gas-phase dissociative ionization e⁻ + CuMe → Cu⁺ + CH3 + 2 e⁻; CCSD(T)//ωB97X-D3(BJ) (remark: not checked against measurements); thermodynamic threshold energy at 0 K 10.23 eV
CH2C(CH2)OH on Ir(111); RPBE//rev-vdW-DF2 (remark: the same calculation in rev-vdW-DF2 missed its lab check); formation energy E_f with respect to gaseous CH4, H2O and H2 3.60 eV
dimolybdenum nitride (Mo2N) (I41/amd, no. 141); r2SCAN (remark: not checked against measurements); bulk Sharvin conductance per unit area in the [001] direction at room temperature 0.853 ×10¹⁵ S/m²
gas-phase dissociative electron attachment e⁻ + HfCl2(OiPr) → HfCl(OiPr)⁻ + Cl; B2GP-PLYP-D3(BJ)//ωB97X-D3(BJ) (remark: not checked against measurements); thermodynamic threshold energy at 0 K 4.42 eV
isolated system of one neutral beryllium atom and one neutral strontium atom, lab energies for Sr on stationary Be, classical scattering off the repulsive wall of the lowest electronic state found; scalar-relativistic r2SCAN (remark: not checked against measurements); nuclear contribution to the stopping cross section at 1072 eV 438 eV Å²; nuclear contribution to the stopping cross section at 3217 eV 664 eV Å²; nuclear contribution to the stopping cross section at 10722 eV 936 eV Å²; nuclear contribution to the stopping cross section at 32167 eV 1080 eV Å²
otherwise clean silicon (001) surface with 2×1 periodicity and a single germanium atom immediately below the reaction site, reaction H* + H* → H2(g) (recombinative desorption) at neighbouring atoms of two dimers in one row (Si-H and Si-H), A = 2.36 nm² per surface cell; r2SCAN+rVV10 (remark: a bare dimer is flat rather than buckled in some state); transition-state interatomic distance of the H–H bond made in the reaction 0.81 Å; transition-state interatomic distance of the Si–H bond broken in the reaction, smaller of two values 2.22 Å; R(Si-H) in the transition-state geometry, longer of the two bonds broken 2.25 Å; lower bound on the imaginary frequency of the transition state 300 cm-1
gas-phase formation of Rh(SiHCl2)(PF3)2 and HCl from RhCl(PF3)2 and SiH2Cl2 by silylation; PBE0-D3(BJ)//ωB97X-D3(BJ) (remark: not checked against measurements); TS enthalpy at 298 K relative to separated reactants (singlet pathway, step 2 of 2) -20.3 kJ/mol
a-SiO2 with an OH site density of 4.1 sites/nm², full inhibitor layer of benzoic acid (bound by PhCOOH + OH* → C7H5O2* + H2O), surface cell area 1.45 nm², 3.4 molecules nm⁻²; r2SCAN+rVV10 (remark: this method missed its lab check on layers' densities and losses; one patch of a glass that a learned potential made; the slab has a lower form); average ΔE of reaction per molecule -0.06 eV; adsorption reaction energy of the weakest-bound molecule in the layer (negative = exothermic) 0.08 eV